Computed values

SOGGA11 predicts that V2Pd3Zn (space group P4/mmm) has an E_f of -0.35 eV per atom.
HSE06 gives Ag2Cu7 (space group P-31m) an E_f of 0.07 eV per atom.
PBEsol+D3(BJ) predicts that Ba2AsBr (space group R-3m) has an E_f of -1.90 eV per atom.
vdW-DF3-opt2 gives Au3Ga3S3Te2Se (space group Cm) (remark: doubtful: it includes the strain energy of another functional's geometry) an E_f of -0.18 eV per atom.
r²SCAN predicts that Y2ZnSi (space group P4/mmm) has an E_f of -0.52 eV per atom.
HSE06 gives Na3MoO4 (space group I-42m) (remark: doubtful: it includes the strain energy of another functional's geometry) an E_f of -1.86 eV per atom.
SevenNet-0 (machine-learned potential) predicts that Ag7Cu (space group Fm-3m) has an E_f of 0.04 eV per atom.
PET-OMat-S (machine-learned potential) gives Mn2PtPdNi2 (space group P4/mmm) an E_f of -0.11 eV per atom.